DFT results

HSE gives rhombohedral Al2PAs (R3m) a lattice constant a of 6.823 Å, a lattice constant b of 3.940 Å, a lattice constant c of 6.826 Å, a density of 3.069 g/cm³, a mean distance to the nearest neighbour of 2.392 Å and a β of the conventional cell of 109.5 °.
r²SCAN predicts that Cu5AuSn2 (Amm2) (-0.75% biaxial strain in the (001) plane) has a lattice constant a of 4.258 Å, a lattice constant b of 5.679 Å, a lattice constant c of 9.912 Å, a density of 10.42 g/cm³, a mean distance to the nearest neighbour of 2.638 Å and a shortest distance from Sn to its first shell of neighbours of 2.695 Å.
r²SCAN predicts that tetragonal Ni9GeSb2 (P4/mmm) (-2% uniaxial strain parallel to [001]) has a lattice constant a of 3.675 Å, a lattice constant c of 10.65 Å, a density of 9.745 g/cm³, a mean distance to the nearest neighbour of 2.533 Å, a shortest distance from Sb to its first shell of neighbours of 2.593 Å and a longest distance from Sb to its first shell of neighbours of 2.599 Å.
r²SCAN predicts that orthorhombic Hf3AlC (Cmcm) has a lattice constant a of 3.347 Å, a lattice constant b of 11.47 Å, a lattice constant c of 9.003 Å, a density of 11.04 g/cm³ and a mean distance to the nearest neighbour of 2.395 Å.